DFT results

At the r2SCAN+rVV10 level, BeMn4Se2Te3 (space group Cm) (remark: not the ground state) shows a formation energy of -0.63 eV per atom.

According to rVV10, Zr2TiS2Se4 (space group C2/m) has a formation energy of -1.35 eV per atom.